1. Mg<sub>5</sub>In (C2), Zn on the Mg site (site 5 of 5), 1 in 50: SevenNet-l3i5 (machine-learned potential) substitutional energy 0.04 eV
2. Ti3Pt (Pm-3n), Ta substituting for Ti, 1 in 24: r²SCAN substitutional energy 0.15 eV